Computed values

Compound & Space group & System & Functional & Remark & Result \\
\hline
bare Ge(111), with adatoms and rest atoms (2×2) & - & etch step CH2F2(g) → CH2F (on 1 Ge) + F (on 1 Ge) (CH2F2 breaking its C-F bond), in-plane cell area of 1.66 nm² & r2SCAN+rVV10 & - & fluorine–carbon separation in the transition state for the bond that breaks 1.87 Å; TS imaginary frequency (lower bound) 484 1/cm \\
H-saturated Si(100)-2×1 (two H per dimer, one on each Si) & - & reaction Si-H* + TaCl5 → Si-Cl* + TaHCl4 (ligand's swap with surface hydrogen), simulation cell of area 1.18 nm² & r2SCAN+rVV10 & its k-points omit Γ, so the gap may be too wide & slab LUMO energy relative to vacuum after the reaction step (any gaseous product removed) -3.78 eV \\
amorphous In-Ga-O with In:Ga = 2:1 & - & O atom (bonded to 1 In and 2 Ga at 1.86 to 2.26 Å), melt-quench model no. 7, without defects & HSE06 on r2SCAN geometries & such values missed their lab check; a learned potential made the glass & ¹⁷O quadrupolar coupling constant C_Q -3.92 MHz \\
amorphous In-Ga oxide (In:Ga = 1:5) & - & O atom (bonded to 1 In and 2 Ga; 2.72 Å from the defect) at an O vacancy holding two H (charge +2; as one H on metal and a hydroxyl; the missing O was bonded to 1 In and 2 Ga; nearest metals Ga at 1.8 Å, Ga at 1.9 Å, In at 2.5 Å, Ga at 3.2 Å and Ga at 3.6 Å) & HSE06 on r2SCAN geometries & such values missed their lab check; a learned potential made the glass & ¹⁷O quadrupolar coupling constant C_Q 4.60 MHz \\
SiHCl3* dissociation to SiHCl2* + Cl* over Si-precovered, Si-terminated TaSi2(10-12) (11.8 adatoms/nm²) & - & A = 1.53 nm² & optB88-vdW//rev-vdW-DF2 & the same calculation in rev-vdW-DF2 missed its lab check on clean surfaces' barriers; the clean surface's value is doubtful & transition-state energy relative to that on the clean surface, both referenced to the gas phase -0.04 eV \\
initially bare Mo(100), then modified (added F: 1.3 per nm²) & - & recoil ejection of MoF from the surface, kick along the outward normal to the group MoF as a whole with ligands that it shared with its neighbours, which has 9 Mo-Mo and 1 F-Mo bonds to the surface and whose Mo lies 1.69 Å below the highest atom, 0.79 nm² cell at 0 K, one trajectory after a recoil of 7.926 eV & r2SCAN molecular dynamics & - & potential energy gain after 15.34 fs 1.33 eV; potential energy gain after 31.83 fs 2.78 eV; potential energy gain after 50.34 fs 3.91 eV; potential energy gain after 73.02 fs 4.89 eV; potential energy gain after 99.17 fs 5.59 eV; potential energy gain after 127.81 fs 6.12 eV \\
amorphous oxide with a metal composition of In:Ga:Zn = 3:1:1 & - & H atom (of a hydroxyl; nearest O at 0.993 and 1.82 Å; its O has In at 2.17 Å (which has 5 O), In at 2.37 Å (6 O), In at 2.55 Å (6 O)) at interstitial H (charge +1; as a hydroxyl; nearest metals In at 2.4 Å, Zn at 2.6 Å, In at 2.6 Å, In at 2.9 Å and Ga at 3.0 Å) & r2SCAN meta-GGA & such values missed their lab check, which had only other elements; a learned potential made the glass & ²H quadrupole coupling constant C_Q 0.213 MHz; quadrupolar asymmetry parameter ηQ 0.12 \\
bare rutile TiO2(110) & - & ordered monolayer of the phosphonic acid C18H39O3P (R-PO(OH)2 → RPO3H* + H*, R = octadecyl, H* on a surface anion), 3.49 molecules per nm², 2 per cell & rev-vdW-DF2 & this kind of calculation missed its lab check; sensitive to the slab's thickness; such changes were mostly too negative; protons moved, so the layer isn't quite the equation's product & ΔΦ (vacuum level shift, no band bending) -1.40 eV \\
4H-carborundum & P63mc & F-Sc pair (FC–ScSi), 4H polytype, charge +1, spin 1/2, on the hexagonal site of C and the quasi-cubic site of Si, about Cs symmetry, nucleus: C with 4 Si at 1.86 to 1.90 Å, 1.86 Å from the atom with the most spin, mean of 2 alike & HSE06 hybrid DFT & - & isotropic HFCC for ¹³C 6.33 MHz; dipolar part of the ¹³C hyperfine interaction, (A∥ − A_iso)/2 3.80 MHz; Voronoi spin population of the atom 0.036 electrons; s-orbital spin population in the atom's PAW sphere 0.001 electrons; l = 1 component of the spin population in the atom's PAW sphere 0.014 electrons \\
Si-rich a-SiN:H with 13 at.% H (Si52N56H16 model) & - & reaction Si-N + HCl → Si-Cl + H-N of one molecule with one Si-N bond, at one 1.76 Å bond picked for a low product, with the attacked Si bonded to 1 H, 2 N and 1 Si, and the leaving N to 3 Si at angles of 119° and 125° to the bond, at the transition state & r2SCAN+rVV10 & the glass is a bond-switching model; the highest of 2 saddles; leaves out any barrier to the bond's final parting; a higher saddle may lie on the way & imag. freq. (rest of host fixed) 45 1/cm; interatomic distance from the attacked Si center to the leaving-group N 1.93 Å; Si–Cl_mol distance at the attacked Si 2.49 Å; separation of the migrating hydrogen from the molecule-derived chlorine 2.45 Å; N···H distance (leaving atom to transferred atom) 1.04 Å \\
one In atom on free-standing monolayer 1H-MoS2 with two S vacancies, one in each face and as close as they can be, at 2% biaxial tension & - & - & r2SCAN+rVV10 & not checked against measurements & out-of-plane migration barrier through the layer from the landing site 2.82 eV \\
clean (001) face of TiSi2 in the C54 structure & - & surface Ti atom (bonded to 8 Si, and to Cl of the adsorbate; 0.1 Å above the adsorbate-free surface's top heavy atom; one of 2 alike) beside reacted MoOCl4 (split into Cl2Mo (on Si and Ti), O (on Si and Ti) and 2 × Cl (on Ti)), 0.64 nm⁻² coverage & RPBE ΔSCF on r2SCAN+rVV10 geometries & its lab check passed, but had no case like this; the thin slab distorts; the surface is metastable, as it has a lower form; other products may be lower & Ti 2p3/2 BE shift from the substrate signal 0.82 eV \\